TaPd2Ni [No. 139] by SCAN+rVV10 => atomic volume 14 A^3/atom